DFT results

Ge2SnSiO8 in P1
functional: r²SCAN
remark: doubtful: it includes the strain energy of another functional's geometry
mixing energy relative to GeSiO4 and GeSnO4 in the C2 structure: -4.531 meV atom⁻¹